DFT results

When AsTe2 [C2/m] is calculated with the single-layer tool (HSE06, on r2SCAN+D4's structure), the isolated monolayer bandgap (HSE06) is 0.94 eV. When ordered Bi2Se1.5S1.5 [Pmc21] is calculated with the single-layer tool (HSE06, on r2SCAN+D4's structure), the isolated monolayer bandgap (HSE06) is 1.86 eV. When 2H-VS2 (orbitals: S V) is calculated with the single-layer tool (HSE06, on r2SCAN+rVV10's structure), the isolated monolayer bandgap (HSE06) is 0.91 eV. When BiSbTe3 [R3m] is calculated with the single-layer tool (HSE06, on r2SCAN+rVV10's structure), the isolated monolayer bandgap (HSE06) is 1.19 eV. When stibioclaudetite (SbAsO3) [P21/c] is calculated with the single-layer tool (HSE06, on r2SCAN+D4's structure), the isolated monolayer bandgap (HSE06) is 5.22 eV. When SnSb2Te4 [R-3m] is calculated with HSE06, the isolated monolayer bandgap (HSE06) is 0.89 eV. When InSiTe3 [P-31m] is calculated with HSE06, the isolated monolayer bandgap (HSE06) is 1.45 eV. When ordered GeSe0.25S0.75 [P-1] is calculated with the single-layer tool (HSE06, on r2SCAN+D4's structure), the isolated monolayer bandgap (HSE06) is 2.36 eV.